First-principles data

formula  space group  case  functional  remark  result
HfTiSe4  P2/m  holes  HSE06 + SOC  -  highest power factor over relaxation time (300 K) 5.4 ×10¹⁰ W/(m K² s); highest power factor over relaxation time (600 K) 17 ×10¹⁰ W/(m K² s); highest power factor over relaxation time (900 K) 31 ×10¹⁰ W/(m K² s)
cubic NiMgCaH₄  P2₁3  holes  HSE06 + SOC  -  highest power factor over relaxation time (300 K) 37 ×10¹⁰ W/(m K² s); highest power factor over relaxation time (600 K) 48 ×10¹⁰ W/(m K² s); highest power factor over relaxation time (900 K) 51 ×10¹⁰ W/(m K² s)
antiperovskite Sr3PbO  Pm-3m  holes  HSE06 + SOC  -  highest power factor over relaxation time (300 K) 4.8 ×10¹⁰ W/(m K² s); highest power factor over relaxation time (600 K) 9.5 ×10¹⁰ W/(m K² s); highest power factor over relaxation time (900 K) 15 ×10¹⁰ W/(m K² s)
orthorhombic Al₂InN₃  Cmc2₁  electrons  HSE06 + SOC  -  highest power factor over relaxation time (300 K) 2.1 ×10¹⁰ W/(m K² s); highest power factor over relaxation time (600 K) 5.9 ×10¹⁰ W/(m K² s); highest power factor over relaxation time (900 K) 11 ×10¹⁰ W/(m K² s)
tetragonal MoLa₂O₆  I4̄2m  holes  r²SCAN + SOC  -  highest power factor over relaxation time (300 K) 30 ×10¹⁰ W/(m K² s); highest power factor over relaxation time (600 K) 41 ×10¹⁰ W/(m K² s); highest power factor over relaxation time (900 K) 42 ×10¹⁰ W/(m K² s)
Sc₂ZnO₄ spinel  -  electrons  r²SCAN + SOC  -  highest power factor over relaxation time (300 K) 2.8 ×10¹⁰ W/(m K² s); highest power factor over relaxation time (600 K) 7.6 ×10¹⁰ W/(m K² s); highest power factor over relaxation time (900 K) 16 ×10¹⁰ W/(m K² s)
beta-GaSe  P6₃/mmc  electrons  r²SCAN + SOC  -  highest power factor over relaxation time (300 K) 22 ×10¹⁰ W/(m K² s); highest power factor over relaxation time (600 K) 61 ×10¹⁰ W/(m K² s); highest power factor over relaxation time (900 K) 100 ×10¹⁰ W/(m K² s)
tetragonal ZrHfO₄  I4₁md  holes  HSE06 + SOC  -  highest power factor over relaxation time (300 K) 5.7 ×10¹⁰ W/(m K² s); highest power factor over relaxation time (600 K) 16 ×10¹⁰ W/(m K² s); highest power factor over relaxation time (900 K) 30 ×10¹⁰ W/(m K² s)
Al4CON2  I-42m  holes  r²SCAN + SOC  -  highest power factor over relaxation time (300 K) 13 ×10¹⁰ W/(m K² s); highest power factor over relaxation time (600 K) 34 ×10¹⁰ W/(m K² s); highest power factor over relaxation time (900 K) 53 ×10¹⁰ W/(m K² s)
orthorhombic ZnCu₂SiS₄  Pmn2₁  holes  r²SCAN + SOC  -  highest power factor over relaxation time (with a coefficient of at least 100 microvolt per K, 300 K) 6.4 ×10¹⁰ W/(m K² s)
monoclinic MoMgO₄  C2/c  electrons  HSE06 + SOC  -  highest power factor over relaxation time (300 K) 6.5 ×10¹⁰ W/(m K² s); highest power factor over relaxation time (600 K) 15 ×10¹⁰ W/(m K² s); highest power factor over relaxation time (900 K) 20 ×10¹⁰ W/(m K² s)
tetragonal ZnCdO₂  P4̄m2  holes  HSE06 + SOC  -  highest power factor over relaxation time (with a coefficient of at least 100 microvolt per K, 300 K) 13 ×10¹⁰ W/(m K² s)
CaBi2O4  Imma  holes  r²SCAN + SOC  -  highest power factor over relaxation time (300 K) 10 ×10¹⁰ W/(m K² s); highest power factor over relaxation time (600 K) 21 ×10¹⁰ W/(m K² s); highest power factor over relaxation time (900 K) 28 ×10¹⁰ W/(m K² s)
tetragonal Hf₃SiO₈  I4̄2m  holes  r²SCAN + SOC  -  highest power factor over relaxation time (300 K) 24 ×10¹⁰ W/(m K² s); highest power factor over relaxation time (600 K) 43 ×10¹⁰ W/(m K² s); highest power factor over relaxation time (900 K) 46 ×10¹⁰ W/(m K² s)
triclinic AgY₃O₆  P1̄  holes  r²SCAN + SOC  The undoped crystal's own electrons and holes change the coefficient by 10 μV/K or more up to 10¹⁸ per cm³ at 900 K, and the second set's often at heavier doping and lower temperature too. Those values hang on the gap, and on giving electrons and holes the same relaxation time. r2SCAN usually makes a gap too narrow. HSE06 gives these bands a gap of 2.47 eV  highest power factor over relaxation time (300 K) 22 ×10¹⁰ W/(m K² s); highest power factor over relaxation time (600 K) 33 ×10¹⁰ W/(m K² s); highest power factor over relaxation time (900 K) 36 ×10¹⁰ W/(m K² s)
tetragonal Zn₂YLaAs₂O₂  P4mm  holes  HSE06 + SOC  -  highest power factor over relaxation time (300 K) 14 ×10¹⁰ W/(m K² s); highest power factor over relaxation time (600 K) 41 ×10¹⁰ W/(m K² s); highest power factor over relaxation time (900 K) 66 ×10¹⁰ W/(m K² s)